DFT results

ordered Al₀.₂₅In₀.₇₅Br₃ (space group C2, monoclinic), biaxially strained by +2.4% in the (100) plane by PET-MAD-S 1.6+D3(BJ) (machine-learned potential) => energy relative to the unstrained cell 5.819 meV/atom, mean in-plane stress, positive in tension 1.241 GPa
VTl₂SCl₅ (space group I4mm, tetragonal), biaxially strained by +3% in the (001) plane by r²SCAN => energy relative to the unstrained cell 2.687 meV/atom, mean in-plane stress, positive in tension 0.579 GPa
titanium cadmium iodide (Ti₂CdI₄) (space group C2/m, monoclinic), biaxially strained by +0.8% in the (001) plane by r²SCAN => energy relative to the unstrained cell 0.265 meV/atom, mean in-plane stress, positive in tension 0.270 GPa
C₆H₂F₄O₂ (space group P2₁/c, monoclinic), biaxially strained by +3% in the (010) plane by r2SCAN+D3(BJ) => energy relative to the unstrained cell 1.836 meV/atom, mean in-plane stress, positive in tension 0.912 GPa
bismuth dioxide (space group C2/c, monoclinic), (001)-plane biaxial strain: +3%, cell clamped out of plane by GGA-PBEsol => energy relative to the unstrained cell 15.27 meV/atom, mean in-plane stress, positive in tension 5.687 GPa
C40 TaSi2 (space group P6422), -1% uniaxial strain along [11-20] by MACE-MPA-0 (machine-learned potential) => energy relative to the unstrained cell 1.851 meV/atom, uniaxial stress, positive in tension -4.122 GPa
Cr₂SrKRbO₈ (space group R3m, rhombohedral), biaxially strained by +3% in the (0001) plane by GGA-PBEsol => energy relative to the unstrained cell 5.846 meV/atom, mean in-plane stress, positive in tension 1.950 GPa
disodium cyanamide (space group C2/m, monoclinic), (001)-plane biaxial strain: +2%, cell clamped out of plane by PET-OMat-S (machine-learned potential) => energy relative to the unstrained cell 2.917 meV/atom, mean in-plane stress, positive in tension 1.644 GPa